According to PBEsol, titanium substituted for aluminum at the coincidence interface of Al₃Sc(111) and oxygen-terminated alpha-quartz SiO₂(0001) (one solute atom per 0.87 nm², with SiO₂ strained 1.7% and 1.7% to fit a 3:4 surface-cell match at 30° rotation) (remark: the same calculation in r2SCAN missed its lab check; an idealized interface, with no sites tried inside the SiO2; the partner has distorted; a lower structure may exist; the conductor would break within itself first; the fracture surfaces are metastable; the bare oxygen-rich face may have a lower form) has a ΔW_sep per solute atom (Rice-Wang), solute on the Al₃Sc fracture surface, negative for embrittlement of 0.35 eV.
At the LAK on r²SCAN geometries level, a Ga atom (bonded to 5 O; 2.35 Å from the defect) at interstitial H (charge +1; as a hydroxyl; nearest metals Ga at 2.3 Å, Zn at 2.3 Å, Ga at 2.4 Å, Ga at 2.6 Å and Zn at 2.8 Å) in gallium zinc oxide (amorphous, 1 Ga per 1 Zn) (remark: such values missed their lab check; a learned potential made the glass) shows a C_Q (e²qQ/h) of ⁷¹Ga of 11.4 MHz.
At the HSE06 on r²SCAN geometries level, an O atom (bonded to 2 Ga and 1 Zn; 3.17 Å from the defect) at interstitial H (charge -1; as H on metal; nearest metals In at 1.8 Å, Zn at 2.2 Å, Zn at 2.9 Å, Zn at 2.9 Å and Ga at 3.1 Å) in amorphous In-Ga-Zn oxide (In:Ga:Zn = 1:3:2) (remark: such values missed their lab check; a learned potential made the glass; usually not the lowest form at this charge; includes a lasting rearrangement of the glass) shows a ¹⁷O QCC (C_Q) of 4.67 MHz.
At the optB86b-vdW level, an antiparallel bilayer of Bi2Se3 on InSe in AbbA CbAcB stacking (stacking listed bottom to top, anions in uppercase, layers strained to a common in-plane lattice constant) (remark: not checked against measurements) shows an electrostatic potential offset between vacuum plateaus (top minus bottom) of -2.0 mV, an interlayer shear phonon frequency with the layers treated as rigid of 14.3 cm⁻¹ and a layer-breathing phonon frequency with the layers treated as rigid of 20.9 cm⁻¹.
According to HSE06, a missing B atom in BN in F4̄3m (charge -1, spin 1, about Cs symmetry, nucleus: B with 4 N at 1.49 to 1.58 Å, 3.06 Å from the atom with the most spin) (remark: in a test radical the isotropic part was over 25% off the all-electron value) has a smallest-magnitude principal value of the ¹¹B hyperfine tensor of -4.53 MHz, a boron-11 HFC principal value (second largest in magnitude) of -6.77 MHz, a largest-magnitude principal value of the ¹¹B hyperfine tensor of -7.32 MHz and a part of the ¹¹B hyperfine constant a_iso due to core-electron spin polarization of 0.69 MHz.
According to r²SCAN, tetragonal (P42/nmc) Hf0.5Zr0.5O2 with Ga on 6.25% of the cation sites and compensating vacancies on 1.56% of the O sites (clamped to the polar phase's (111) plane at -3% biaxial strain, in its own lowest orientation, one quasi-random Hf15Zr15Ga2O63 cell) (remark: not checked against measurements; the tetragonal cell is distorted, and is tetragonal only on average) has a calculated energy gap (counting any defect levels) of 4.52 eV.
According to HSE06 on r²SCAN geometries, an In atom (bonded to 5 O; 3.65 Å from the defect) at interstitial H (charge +1; as a hydroxyl; nearest metals Ga at 2.6 Å, In at 2.8 Å, Ga at 2.9 Å, Zn at 3.0 Å and Zn at 3.4 Å) in amorphous InGaZnO4 of low density (4.75 g/cm³) (remark: such values missed their lab check, which had only other elements; a learned potential made the glass; the sign means little, as η is near 1) has a C_Q (e²qQ/h) of ¹¹⁵In of 284 MHz.
At the HSE06 level, cation-codoped polar orthorhombic ZrO₂ containing Sc (6.25% of cation sites) and Nb (6.25% of cation sites) (no applied stress, one SQS realization with cell contents Zr₂₈Sc₂Nb₂O₆₄) shows a mean static k value at fixed strain of 25.6, an ε_a at fixed strain (static, long axis) of 21.4, an ε_b at fixed strain (static) of 27.7 and a low-frequency dielectric constant along [001], the polar axis, at constant strain of 27.6.
At the r²SCAN+rVV10//rev-vdW-DF2 level, a CoSi₂(331) slab in Fm3̄m (outer planes as cut: Si/Co/Si/Si at depths of 0.0/0.3/0.6/1.2 Å) (remark: not checked against measurements) shows an E_vac − E_F of 5.03 eV. In experiments on CoSi2 (Fm-3m), the work function is 4.4 eV.
According to ωB97M-V/SMD//B3LYP-D4 with no outer waters, aqueous [Cu(HS)(H2O)4]⁺ (square pyramidal, doublet; ligand, in any protonation state: sulfide) has an ε_HOMO of -8.831 eV, a lowest unoccupied MO energy (orbital may be spatially diffuse) of -1.154 eV, an implicit solvation energy of -346.7 kJ/mol and a total dipole moment (COM origin) of 11.88 D.
According to r²SCAN+rVV10, the reaction Si-CH3 + HCl → Si-Cl + CH4 of one molecule with one Si-CH3 bond in porous carbon-doped oxide (SiCOH) with a methyl-to-silicon ratio of 2:3 (Si₂₇C₁₈O₄₅H₅₄ supercell) (at one 1.84 Å bond picked for a low transition state, with the attacked Si bonded to O at 1.61, O at 1.63, O at 1.63 and C at 1.84 Å, and the leaving C to 3 H and 1 Si at angles of 111°, 111° and 112° to the bond) (remark: this method missed its lab check on reaction energies; the glass is a bond-switching model) has a change in Gibbs free energy for reaction plus byproduct release to the gas at 1 bar per gaseous species and 25 °C of -0.99 eV, a change in Gibbs free energy for reaction plus byproduct release to the gas at 1 bar per gaseous species and 400 °C of -0.94 eV and a change in Gibbs free energy for reaction plus byproduct release to the gas at 1 bar per gaseous species and 900 °C of -0.84 eV.
According to PBE0-D3(BJ)//ωB97X-D3(BJ), dissociative electron ionisation of an isolated BH molecule (products: B, H⁺, 2 e⁻) (remark: not checked against measurements) has a minimum energy thermochemically required for the reaction at 0 K of 16.98 eV.